DFT results

Calculations on Cu2 Si2 Zr1 in I4/mmm, No. 139 with hybrid DFT (HSE06) yield an average DOS within approximately ±0.2 eV of the Fermi level of 0.204 states/eV per atom.

Calculations on Cu1 Ga1 Sn1 in F-43m, No. 216 (same cell size and shape as NiGaSn) with DFT-LDA yield an average DOS within approximately ±0.2 eV of the Fermi level of 0.306 states/eV per atom and a ⟨v_F⟩ of 11.49 10⁵ m/s.